Simulation summary

formula, symmetry, case, method, remark, result
orthorhombic Li₂Tl, "Cmcm, No. 63", -, r²SCAN, -, a 4.686 angstrom; lattice constant b 10.21 angstrom; c 4.749 angstrom
SnPb3Se4, C2/m, -, rVV10, -, formation energy from the elements -0.4 eV/atom
rhombohedral Mg₂IrInO₆, "R3, No. 146", "neutral Ir self-interstitial (Irᵢ), simulation box of 40 atoms", r²SCAN, not the ground state, net spin magnetization integrated over the cell 3 μB; maximum site-projected spin moment 0.565 μB
Y6GaBi2, P-62m, "neutral Y vacancy (11-fold site), 27-atom cell, from the pure elements", PET-OMat-S (machine-learned potential), -, formation energy E_f 1.6 eV
MnFe3B4, Pmm2, "neutral Mn-on-Fe antisite (site 2 of 3), 32-atom cell", r2SCAN+rVV10, -, electronic DOS in a window of about ±0.4 eV centered on the Fermi energy 0.403 states/eV per atom; spin polarization near the Fermi level -29.79 %; net spin magnetization integrated over the cell 33.5 μB; maximum site-projected spin moment 2.507 μB
monoclinic Ni₃Si₄, "C2/m, No. 12", "(0 0 1)-oriented surface, 9.0-Å-thick slab", PET-OMat-S (machine-learned potential), -, surface formation energy 1.5 J m-2
trigonal Be₂HgZnTe₄, "P3m1, No. 156", "(11-20)-oriented surface, 8.3-Å-thick slab", r2SCAN+SOC, doubtful: it includes the strain energy of another functional's geometry, surface formation energy 0.2 J m-2
trigonal Hf₃Co₂Ga₄, "P3, No. 143", "neutral vacant Co site (Va_Co) (next to 6 Ga and 3 Hf), 27-atom supercell, referenced to the pure elements", r2SCAN+rVV10, doubtful: it includes the strain energy of another functional's geometry, formation energy E_f 1.4 eV
Zr5Al4, P63/mcm, "Zn substituting for Al (13-fold site), 1 in 16", GGA-PBEsol, -, electronic DOS in a window of about ±0.4 eV centered on the Fermi energy 0.853 states/eV per atom
KBiSe2, R3m, -, BLYP, doubtful: it includes the strain energy of another functional's geometry, formation energy from the elements -0.8 eV/atom
Sr2CuSi, R3m, "Na substituting for Sr (site 2 of 2), 1 in 26", r²SCAN, -, substitutional energy 0.9 eV
trigonal Ti₄Si₂CN, "P-3m1, No. 164", "neutral vacant N site (Va_N), simulation box of 32 atoms", r²SCAN, -, average outward breathing displacement of the defect's nearest neighbours 0.048 angstrom; maximum displacement of a host atom from its unrelaxed position 0.048 angstrom